r2SCAN run on Fe2Hf in I4/mmm finished: volumetric mass density = 10.53 g/cm3, cohesive energy of the solid = 5.24 eV per atom, density of states at the Fermi level = 0.763 per eV per atom
r²SCAN+rVV10 run on SiTe2 in Cmmm, no spin finished: volumetric mass density = 4.80 g/cm3, cohesive energy of the solid = 3.31 eV per atom, density of states at the Fermi level = 0.111 per eV per atom [experiment: SiTe2 (CdI2 type, P-3m1): density = 4.39 g/cm³ (pycnometry)]